Calculated properties

crystal & space group & functional & ZT_max (p-type, T = 600 K, κ$_{ph}$ scaled from 300 K) \\
\hline
As1 In1 Te1 Zn1 & R3m, no. 160 & derived from AMSET without the carriers' screening of phonons (r2SCAN's bands fitted to HSE06's, with spin-orbit coupling), and from the phonons' Boltzmann equation (r2SCAN+rVV10) & 0.191 \\